DFT results

With DFT-LDA, we obtain for CuScOSe (No. 129) an atomic volume of 13.9 Å3/atom. Calculations on NaSr2Ge2N2 (No. 11) with r2SCAN+rVV10 yield an atomic volume of 21.7 Å3/atom.